DFT results

- Pb3Fe2F12 [P-1]: r2SCAN+U average volume of lead atoms by Bader partitioning 20.8 Å³, average volume of iron atoms by Bader partitioning 7.2 Å³, average volume of fluorine atoms by Bader partitioning 13.6 Å³
- Sr2BiCuO6 [C2/m]: r2SCAN + SOC r2SCAN band gap with spin-orbit coupling 0.98 eV
- CsSmSiS4 [P2_12_12_1]: r2SCAN+rVV10 zz component of the Cs electric-field-gradient tensor in its principal axis system 6.68 ×10²¹ V/m², asymmetry parameter of the electric field gradient at Cs 0.29, magnitude of the Cs quadrupole coupling constant 0.554 MHz, position of the highest-frequency peak in the cesium NQR spectrum 0.118 MHz, zz component of the Si electric-field-gradient tensor in its principal axis system -1.21 ×10²¹ V/m², asymmetry parameter of the electric field gradient at Si 0.42
- Ba2PdCu3 [Fmmm]: DFT (r2SCAN) shear modulus μ 21.9 GPa, Young modulus 57.2 GPa, Poisson ratio 0.30, ρ 6.39 g/cm^3, bulk modulus (K) 47.7 GPa, universal anisotropic index 0.05
- Li4P4O8N4H4·4H2O [P-1]: DFT (r2SCAN) me* (DOS) 0.59 m0, Nc at 300 K 1.1e+19 per cm³, gap to the next-higher conduction band 1.67 eV, mh* 48 m0, density-of-states mass md* for holes 18 m0, 300 K effective density of valence-band states NV 1.9e+21 per cm³
- Na4ZnAs2 [R-3m]: r2SCAN+rVV10 me* (DOS) 0.20 m0, Nc at 300 K 2.2e+18 per cm³, gap to the next-higher conduction band 2.24 eV, mh* 1.3 m0, density-of-states mass md* for holes 3.0 m0, 300 K effective density of valence-band states NV 1.3e+20 per cm³
- ZnPtSbO6 [P-31c]: DFT (r2SCAN) 3d orbital population per Zn atom (occupied states) 9.9, occupied Zn 3d band centre relative to EF -4.59 eV, 5d orbital population per Pt atom (occupied states) 7.4, occupied Pt 5d band centre relative to EF -4.22 eV, 5s orbital population per Sb atom (occupied states) 0.7, occupied Sb 5s band centre relative to EF -8.17 eV
- Sr2BiVO6 [Cmc21]: r2SCAN + SOC magnitude of the valence-band spin splitting 1 meV, conduction-band spin splitting 14 meV
- La3MgN3 [P4/mmm]: DFT (r2SCAN) wavelength of the reflectance dip 450 nm, reflectance at the dip minimum 20 %
- Cs7Mg6F19 [C2/m]: DFT (r2SCAN) nearest-neighbour Mg–F distance 1.92 Å, nearest-neighbour Cs–F distance 2.98 Å
- Sc3Co2In [P4/mmm]: DFT (r2SCAN) Bader partial charge averaged over Sc sites 1.41 e, Bader partial charge averaged over Co sites -1.57 e, Bader partial charge averaged over In sites -1.11 e
- Sr2Cu4SbAs3 [P-4m2]: DFT (r2SCAN) incompressibility 79 GPa